TM gives C16H12N2O8PtS4 [P-1] (at 6 GPa) a calculated band gap Eg of 1.0 eV.

PBEsol predicts that Na2Se3Si [Cmc21] (-1% biaxial strain in the (001) plane) has a harmonic mean of the directional hole effective masses of 0.984 mₑ, a strain energy of 1.201 meV/atom and an avg. in-plane stress (+ = tension) of -0.613 GPa.